Computed values

Ga2 Ir2 Mg1 (P4/mbm, #127) was studied in HSE06 (remark: doubtful: it includes the strain energy of another functional's geometry), where its formation energy equals -0.62 eV per atom.